unmodified copper (100), ordered monolayer of the thiol C12H23F3S (R-SH → RS* + ½ H2, R = 12,12,12-trifluorododecyl), grafting density 3.94 molecules/nm², 1 per simulation cell by BEEF-vdW on rev-vdW-DF2 geometries (remark: not checked against measurements; without the metal adatoms that real thiolates bind) -> ΔE_rxn per molecule (vs uncoated surface + gas, negative if favourable) -1.92 eV